First-principles data

According to rev-vdW-DF2, Ir(acac)3 adsorbed on Ir(211) precovered with 5.5 CH3 per nm² (1.82 nm² cell, acac: acetylacetonate) has a shortest bond from adsorbate C to surface Ir of 2.14 Å, a shortest bond from adsorbate O to surface Ir of 2.11 Å, a longest C-C bond length within the adsorbate of 1.50 Å, a longest Ir-O bond length within the adsorbate of 2.04 Å and a longest C-O bond length within the adsorbate of 1.41 Å.